Simulation summary

## SnO2 in non-crystalline form, reaction Sn-O + H2O → Sn-OH + H-O of one molecule with one Sn-O bond, for one 2.05 Å Sn–O bond chosen for its low-energy transition state, attacked Sn coordinated by 5 O, leaving O by 3 Sn, Sn–O–Sn angles 106° and 126° to that bond
r2SCAN+rVV10 results
remark: a learned potential made the glass; other bonds change too
ΔE_ZPE (free gas + empty glass → pre-reactive complex): 0.11 eV